Computed values

According to HSE, near-interfacial O_i defect in an a-Al₂O₃/a-InGaZn₄O₇ stack (0.3 Å into the amorphous Al2O3 from interface 2, bonded to 1 Al + 1 O at charge 0, bonded to 2 Al + 1 Ga at charge -2) (remark: one site in one model; a metastable level; not converged with the cell's size; this method missed its lab check) has a vertical CTL (-1 → -2) referenced to the VBM of a-InGaZn₄O₇ of 3.23 eV, a structural relaxation energy after vertical charging, q = -1 to q = -2 of 1.78 eV and a mass-weighted displacement ΔQ between charge states -1 and -2 of 3.7 amu^½ Å. At the HSE level, O vacancy near the amorphous HfO₂/amorphous InGaZn₄O₇ interface (site with 1 Ga, 1 In and 2 Zn neighbors in amorphous InGaZn₄O₇, 2.0 Å away from interface 2) (remark: one site in one model; one charge is only metastable; the defect moves or rebonds away from this site; includes a wider rearrangement of the stack; not converged with the cell's size; a lower structure may be missing; this method missed its lab check; includes rebonding) shows a vertical CTL (+1 → +2) referenced to the VBM of a-InGaZn₄O₇ of 1.44 eV, a structural relaxation energy after vertical charging, q = +1 to q = +2 of 2.25 eV and a mass-weighted displacement ΔQ between charge states +2 and +1 of 30.2 amu^½ Å.